{"compound": "Cs2Zn2HfSeS4", "space_group": "C2/c", "method": "r2SCAN", "calculated bandgap [eV]": 0.9}
{"compound": "W₂Y₂LaN₇", "space_group": "Cmc2₁, no. 36", "method": "r2SCAN", "ΔE_f [eV/atom]": -1.3}
{"compound": "SnNi₁₆Si₇O₃₂", "space_group": "P4̄3m, no. 215", "method": "r²SCAN+U", "maximum magnetic moment on an individual atom [μB]": 1.71, "saturation magnetization [T]": 0.00, "energy gain of the FM state over the most stable alternative spin configuration [meV per magnetic atom]": -3}
{"compound": "Zr₈C₇As₂", "space_group": "P3̄m1, no. 164", "method": "r2SCAN", "density ρ [g/cm3]": 6.24, "E_coh [eV/atom]": 7.06, "D(E_F) [per eV per atom]": 0.164}
{"compound": "Bi12PdTa3O27F", "space_group": "P1", "method": "HSE06", "total magnetic moment per atom [μ_B/atom]": 0.0}
{"compound": "GdCuO2", "space_group": "R-3m", "method": "HSE06", "calculated minimum vertical gap between the valence and conduction bands [eV]": 3.99, "calculated E_g (with SOC) [eV]": 3.85}
{"compound": "In₃Au₄Sb₃", "space_group": "P3m1, no. 156", "method": "r2SCAN", "mean atomic volume [Å³/atom]": 24}
{"compound": "Ti₃Ba₂O₈", "space_group": "Pmmn, no. 59", "system": "(100) surface", "method": "r2SCAN", "E_surf [J m⁻²]": 1.1}
{"compound": "Zn₇GeS₈H₈Cl₈", "space_group": "P1, no. 1", "method": "r2SCAN", "ΔE_f [eV/atom]": -0.8}
{"compound": "Sc₂KOTe₂", "space_group": "P4/mmm, no. 123", "method": "PBEsol", "calculated bandgap [eV]": 0.0}
{"compound": "FeMn₂N₃", "space_group": "P6₃/mmc, no. 194", "system": "(213̄0) surface", "method": "r2SCAN", "electron work function [eV]": 4.2}
{"compound": "Co₁₆Ta₃", "space_group": "R3, no. 146", "method": "r2SCAN", "density ρ [g/cm3]": 11.05, "E_coh [eV/atom]": 5.22, "D(E_F) [per eV per atom]": 0.733}
{"compound": "Ga₄ZnCo₂Ge", "space_group": "P2, no. 3", "system": "(111̄) surface", "method": "r2SCAN", "remark": "on the ZnGa2 side of (11−1), next to Co", "r2SCAN dissociative adsorption energy of H₂ (adjacent fragments) [eV]": -0.30}
{"compound": "Mg₃₉PbO₄₀", "space_group": "Fmmm, no. 69", "method": "r2SCAN", "density ρ [g/cm3]": 3.93, "E_hull (compound itself excluded from the hull) [meV/atom]": 50, "E_coh [eV/atom]": 5.18}
{"compound": "SrCs₂I₄", "space_group": "Pbca, no. 61", "method": "r2SCAN", "calculated bandgap [eV]": 4.5}
{"compound": "AlNi₂Si₃", "space_group": "Pn3̄m, no. 224", "system": "hydrogen in an interstitial position", "method": "r2SCAN", "volume occupied by a single inserted H atom [Å3]": 2.9, "Δμ_tot of the cell upon incorporation of a single H atom [μB]": 0.00}
{"compound": "InPdMg", "space_group": "F4̄3m, no. 216", "method": "PBEsol", "incompressibility [GPa]": 79}
{"compound": "Re₂Ba₃O₉", "space_group": "R3̄m, no. 166", "method": "r2SCAN", "remark": "the magnetic order is undecided", "maximum magnetic moment on an individual atom [μB]": 0.28, "saturation magnetization [T]": 0.00, "absolute DOS spin polarization at E_F [%]": 0.00, "energy gain of the FM state over the most stable alternative spin configuration [meV per magnetic atom]": -3}
{"compound": "Sn₂LiNaN₂", "space_group": "Pmc2₁, no. 26", "method": "r²SCAN+rVV10", "incompressibility [GPa]": 57}
{"compound": "PtCa₈Ge₁₅O₄₀", "space_group": "Cm, no. 8", "method": "DD-r²SCANH with spin-orbit coupling", "calculated bandgap [eV]": 4.3}
{"compound": "Ir₂CoMo", "space_group": "Cmcm, no. 63", "system": "(010) surface", "method": "r2SCAN", "remark": "on (010), O next to Ir and Mo, H to Ir", "r2SCAN dissociative adsorption energy of H₂O (adjacent fragments) [eV]": -0.80}
{"compound": "AlHf₃Si₂", "space_group": "Cmcm, no. 63", "method": "r2SCAN", "density ρ [g/cm3]": 9.74, "E_hull (compound itself excluded from the hull) [meV/atom]": 25, "E_coh [eV/atom]": 6.08, "D(E_F) [per eV per atom]": 0.42}
{"compound": "MgAg₂GeSe₄", "space_group": "P4̄2m, no. 111", "method": "r²SCAN+rVV10", "density ρ [g/cm3]": 5.13, "E_hull (compound itself excluded from the hull) [meV/atom]": 62, "E_coh [eV/atom]": 3.37}
{"compound": "Ta5W17GeBi", "space_group": "I4mm", "method": "r2SCAN", "ΔE_f [eV/atom]": 0.0}